| Compound | Space group | Case | Method | Remark | Result |
|---|---|---|---|---|---|
| Ca3MnO4F | Cc | - | DFT-r2SCAN | - | largest spin moment on one atom 3.570 μB |
| MnRhNiGe | F-43m | - | DFT-PBEsol | - | magnetic moment 1.02 μB/atom |
| intermetallic PtCu<sub>2</sub> | P-3m1, trigonal | - | PET-OMat-S (machine-learned potential) | without LO-TO splitting | highest zone-center phonon 245 cm-1 |
| InGaPAs | P3m1, trigonal | +3% (0001) biaxial strain | PBE0 | - | calculated band gap 1.03 eV |
| LuYAl2O6 | P4/mmm | - | MACE-MPA-0 (machine-learned potential) | - | volume 10.0 Å³/atom |
| In<sub>3</sub>P<sub>2</sub>As | P6<sub>3</sub>mc, hexagonal | - | MACE-MPA-0+D3(BJ) (machine-learned potential) | - | formation energy -0.18 eV/atom |
| sodium copper oxide NaCuO | P4/mmm, tetragonal | - | DFT-PBEsol | - | density 4.051 g/cm³; mean distance to the nearest neighbour 2.003 Å; lattice constant a 3.422 Å; lattice constant c 3.589 Å; mean distance from the Na site to its 2 nearest neighbours 2.420 Å |
| cadmium mercury selenide CdHgSe<sub>2</sub> | P4/mmm, tetragonal | - | LDA (VWN) | - | density of states within about 0.2 eV of the Fermi level 0.369 states/eV per atom; mean Fermi velocity 5.896 10⁵ m/s |